Calculated properties

| crystal | space group | case | functional | remark | result |
|---|---|---|---|---|---|
| Pd<sub>2</sub>Si | P31m | As-on-Si substitution (As<sub>Si</sub>) (site 2 of 2), 1 out of 9 | hybrid DFT (HSE06) | - | DOS near E<sub>F</sub> (about ±0.4 eV) 0.148 states/eV per atom |
| Cu<sub>5</sub>ZnO<sub>8</sub> | F-43m | neutral O self-interstitial (O<sub>i</sub>), periodic cell with 28 atoms | DFT-PBEsol | - | DOS near E<sub>F</sub> (about ±0.4 eV) 0.690 states/eV per atom; spin polarization near the Fermi level 13.21 %; net spin magnetic moment per cell 7.757 μ_B; largest single-site spin moment (m<sub>max</sub>) 0.728 μ_B |
| Mg<sub>3</sub>Ag<sub>12</sub>Al | P4/mmm | neutral antisite Al on the Mg sublattice (Al<sub>Mg</sub>) (site 2 of 2), periodic cell with 32 atoms | hybrid DFT (HSE06) | - | DOS near E<sub>F</sub> (about ±0.4 eV) 0.270 states/eV per atom |
| Y<sub>2</sub>Co<sub>3</sub>Al | R-3m | - | HSEsol | - | DOS near E<sub>F</sub> (about ±0.4 eV) 0.486 states/eV per atom |
| WGe<sub>2</sub> | I4/mmm | Au-on-W substitution (Au<sub>W</sub>), 1 out of 9 | DFT (LDA) | - | DOS near E<sub>F</sub> (about ±0.4 eV) 0.265 states/eV per atom |
| SrCa<sub>2</sub>ZnN | Pmmm | C-on-N substitution (C<sub>N</sub>), 1 out of 6 | DFT (r2SCAN) | - | DOS near E<sub>F</sub> (about ±0.4 eV) 0.698 states/eV per atom |
| WVS3Se | P3m1, No. 156 | I at the S position (site 1 of 6), 1 out of 18 | rVV10 | - | DOS near E<sub>F</sub> (about ±0.4 eV) 0.340 states/eV per atom; spin polarization near the Fermi level -29.24 %; net spin magnetic moment per cell 4.298 μ_B; largest single-site spin moment (m<sub>max</sub>) 0.661 μ_B |
| Pt<sub>4</sub>Cu<sub>3</sub>Al | C2/m | Au-on-Pt substitution (Au<sub>Pt</sub>), 1 out of 16 | hybrid DFT (HSE06) | - | DOS near E<sub>F</sub> (about ±0.4 eV) 0.268 states/eV per atom |
| Sn<sub>8</sub>Ge<sub>7</sub>Si | P3m1 | - | hybrid DFT (HSE06) | doubtful | DOS near E<sub>F</sub> (about ±0.4 eV) 0.079 states/eV per atom |
| Hf<sub>4</sub>Ir<sub>3</sub>Cu | I4/mmm | - | r²SCAN+SOC | - | DOS near E<sub>F</sub> (about ±0.4 eV) 0.543 states/eV per atom |
| HfZr<sub>3</sub>CN<sub>3</sub> | Pm-3m | neutral N vacancy (V<sub>N</sub>), periodic cell with 32 atoms | WC | - | DOS near E<sub>F</sub> (about ±0.4 eV) 0.315 states/eV per atom |
| Hf4RhZn | P4/mmm | - | DFT-PBEsol | - | DOS near E<sub>F</sub> (about ±0.4 eV) 0.660 states/eV per atom |
| In3Te4 | R-3m | Li substituting for In (site 1 of 2), 1 in 12 | r²SCAN+rVV10 | - | DOS near E<sub>F</sub> (about ±0.4 eV) 0.191 states/eV per atom |
| Zr<sub>3</sub>VIn<sub>2</sub>C<sub>2</sub> | P3m1 | P-on-C substitution (P<sub>C</sub>) (next to 3 V and 3 Zr), 1 out of 8 | HISS | doubtful: the cells may be in different spin or electronic states, so their differences needn't come from the stated change | DOS near E<sub>F</sub> (about ±0.4 eV) 0.232 states/eV per atom; net spin magnetic moment per cell 5.203 μ_B |
| FeZn6 | Fm-3m | - | WC | - | DOS near E<sub>F</sub> (about ±0.4 eV) 0.340 states/eV per atom; spin polarization near the Fermi level 12.71 %; largest single-site spin moment (m<sub>max</sub>) 1.258 μ_B |
| Y5TiN6 | C2/m | S substituting for N (site 1 of 2), 1 in 18 | r²SCAN+D3(BJ) | - | DOS near E<sub>F</sub> (about ±0.4 eV) 0.209 states/eV per atom |